Compound  Space group  Case  Method  Remark  Result
amorphous In-Zn oxide (In:Zn = 1:1)  -  O atom (bonded to 2 In and 2 Zn; 3.41 Å from the defect) at an O vacancy (charge +2; the missing O was bonded to 1 In and 3 Zn; nearest metals Zn at 2.0 Å, Zn at 2.2 Å, Zn at 2.5 Å, In at 2.6 Å and Zn at 3.4 Å)  HSE06 on r2SCAN geometries  such values missed their lab check; a learned potential made the glass  ¹⁷O QCC (C_Q) 2.61 MHz
loss of one H atom from adsorbed CH3C(CH2)CH2 to the Al/Sc-terminated Al3Sc(111) surface, leaving CH3C(CH)CH2* and H*  -  -  harmonic transition-state theory on rev-vdW-DF2  this method missed its lab check on barriers  log10(k1/s⁻¹), forward step, T = 200 °C 4.9; log10(k1/s⁻¹), forward step, T = 300 °C 6.2; log10(k1/s⁻¹), forward step, T = 400 °C 7.2; log10 of the site-normalized backward rate constant in s⁻¹ at unit coverages, 300 °C 3.1
an adlayer of NH2 on Cu(111)  -  0.9 nm² cell  rev-vdW-DF2  a forced packing, past saturation  work function Φ at 14.4 nm⁻² 4.28 eV; mean net charge per adsorbate from Bader analysis, coverage 14.4 per nm² -0.38 e
the gas-phase dissociative electron attachment e⁻ + GaMe(SMe) → Ga(SMe) + CH3⁻  -  -  CCSD(T)//ωB97X-D3(BJ)  not checked against measurements  Eth (thermochemical, 0 K) 1.10 eV
SnF4(001)  -  reaction Sn* + 4 F* + CH4(g) → Sn vacancy + SnF3(CH3)(g) + HF(g) at a top Sn atom (originally bonded to 6 F), 1.65 nm² cell  rev-vdW-DF2//r2SCAN+rVV10  r2SCAN+rVV10 missed its lab check on which materials etch  overall reaction energy per atom removed 3.49 eV
Al/Ta co-doped tetragonal ZrO2 (P42/nmc) with 3.12% Al and 3.12% Ta on the cation sites  -  stress-free, one quasi-random Zr30AlTaO64 cell  r2SCAN+rVV10  not checked against measurements  orientationally averaged ε∞ 5.06
wurtzite AlN with Mg on 33.3% of the cation sites and Ta on 16.7% of the cation sites  -  stress-free, one quasi-random Al24Mg16Ta8N48 cell  HSE06  -  √(C33^D/ρ) 6.81 km s⁻¹
gaseous WCp2  -  name: bis(cyclopentadienyl)tungsten  ωB97M-V//ωB97X-D3(BJ)  -  W 5d weight in the excess-electron MO of the relaxed anion 75 %; W 6s weight in the excess-electron MO of the relaxed anion 17 %; r_rms (added-electron orbital, anion at its optimized geometry) 1.7 angstrom
Ca/Ge co-substituted wurtzite AlN with cation-site fractions of 8.33% Ca and 8.33% Ge  -  stress-free, one quasi-random Al40Ca4Ge4N48 cell  r2SCAN+rVV10  -  √(C33^D/ρ) 10.09 km s⁻¹
4H-SiC  P63mc  Mg on Si's site next to a vacancy of C, on the hexagonal site of C and the quasi-cubic site of Si, net spin 1 μB at charge -1 and 0 μB at charge -2, in a metastable form at charge -1  HISS  this method missed its lab check  ε(1-/2-) − Ev 3.25 eV; Ec − ε(1-/2-) 0.43 eV
LaF3 (0001)  -  ligand transfer F* + In(CH3)3 → CH3* + InF(CH3)2, which hands CH3 to a top La atom (originally bonded to 9 F), 1.33 nm² cell  r2SCAN+rVV10  this method missed its lab check on barriers; a higher saddle may lie on the way; no saddle was found  overall energy barrier, desorption included (largest energy rise from any state to any later state) 2.73 eV
formation of Nb(N(CH3)2)Cl4 and SiH3Cl from NbCl5 and SiH3N(CH3)2 by gas-phase ligand exchange  -  -  ωB97M-V//ωB97X-D3(BJ)  not checked against measurements  activation enthalpy at 298 K relative to the separated reactants on the singlet surface 11.0 kJ/mol
InGaZnO4  P2/m  Al on Ga's site next to a vacancy of Ga, Ga and Zn ordered in rows, charge -2, spin 1/2, about Cs symmetry, nucleus: Ga with 4 O at 1.80 to 1.94 Å, 4.09 Å from the atom with the most spin, mean of 2 alike  PBEsol on HSE06 geometries  -  ⁶⁹Ga quadrupole coupling constant -28.9 MHz; net spin within the atom's Voronoi cell 0.000 electrons
beta-gallia  C2/m, #12  point defect Sc_Ga, octahedral Ga site, neutral  PBEsol  -  on-site force constant of Sc along the softest direction 13.5 eV/Å²; intermediate principal value of the onsite force-constant tensor Φii of the scandium atom 18.4 eV/Å²; on-site IFC of Sc (stiffest axis) 20.0 eV/Å²
interstitial hydrogen in amorphous indium gallium zinc oxide (In:Ga:Zn = 3:1:1)  -  -  HSE06  a learned potential made the glass; not checked against measurements; some of its traps are shallow in r2SCAN, and may ionise in a larger cell  standard deviation among sites of the energy of the hydroxyl form with two neighbouring trapped electrons minus that of the hydride form in the -1 charge state 0.37 eV
alpha-Al2O3  R-3c  interstitial Ni  r²SCAN  a lower state may be missing  number of unpaired electrons (q = +4) 0.0; number of unpaired electrons (q = +3) 1; number of unpaired electrons (q = +2) 2; number of unpaired electrons (q = +1) 1; number of unpaired electrons (q = 0) 0.0; number of unpaired electrons (q = -2) 0.0
bare Mo(110)  -  reaction MoCl5 → MoCl4* + Cl* at a full inhibitor layer of trimethylamine (bound by NMe3 → C3H8N* + ½ H2; 3.3 per nm²), less one molecule per cell,, 1.54 nm² cell  optB88-vdW//r2SCAN+rVV10  not checked against measurements; from a constrained structure, not a true saddle; other bonds change too  transition-state level, with the zero of energy at the separated reactants -4.90 eV; activation energy from the adsorbed state 0.45 eV
the reaction Ru(dmbd)(CO)3* + O* → Ru(dmbd)(CO)2* + CO2* on Ru(10-11)  -  dmbd: 2,3-dimethylbutadiene  r2SCAN+rVV10//rev-vdW-DF2  this method puts whole depositions too far uphill  reaction energy at infinite separation of the adsorbed species 0.64 eV
gas-phase reaction Nb(NtBu)Et3 → Nb(NtBu)HEt2 + C2H4  -  -  r2SCAN-D4//PBE0-D3(BJ)  not checked against measurements  reaction enthalpy ΔHr at T = 298 K 125.1 kJ/mol
Pd3Bi  Pmma  r2SCAN structure, axes c < b < a  HSE06  -  ballistic conductance per unit area across the (111) plane 0.406 ×10¹⁵ S/m²
CH3C(a) → CH3(a) + C(a), NiSi2(111), Si termination  -  -  r2SCAN+rVV10//rev-vdW-DF2  the same calculation in rev-vdW-DF2 missed its lab check; a stray imaginary mode, so a lower structure may lie near  activation energy from the adsorbed reactant 2.36 eV
rutile SnO2  P42/mnm  Hf on Sn's site, neutral, 1e20 defects/cm³  HSE06 (partly with r2SCAN force constants) + T-matrix and Boltzmann transport  the same calculation in r2SCAN missed its lab check  average rate of phonon scattering by defects at 1.5 THz 0.55 ns⁻¹; average rate of phonon scattering by defects at 2 THz 4.4 ns⁻¹; average rate of phonon scattering by defects at 3 THz 57 ns⁻¹; average rate of phonon scattering by defects at 4 THz 36 ns⁻¹; average rate of phonon scattering by defects at 6 THz 19 ns⁻¹; average rate of phonon scattering by defects at 8 THz 26 ns⁻¹
an O vacancy with 2 N in place of 2 O beside it near the interface of amorphous HfO2 on amorphous In3GaZn2O8  -  0.1 Å into the amorphous HfO2 from interface 1  HSE06  one site in one model; the defect moves or rebonds away from this site; this method missed its lab check  isotropic hyperfine coupling constant A_iso of the 14N nucleus with the most spin density, charge state +1 20.8 MHz
In2O3 (Ia-3) with W on 6.25% of the In sites (1.9×10²¹ cm⁻³)  -  periodic array of neutral dopants, site beside 6 O, at the undoped r2SCAN lattice, site symmetry 2, no spin-orbit coupling  r²SCAN  not checked against measurements; another form is close in energy, and other methods may prefer it  EF − EC (rigid-band approximation, undoped host at the same electron concentration) 1.691 eV; Fermi-level DOS of the undoped crystal in the rigid-band approximation (RBA) at the same electron density n 2.4e+21 per eV per cm³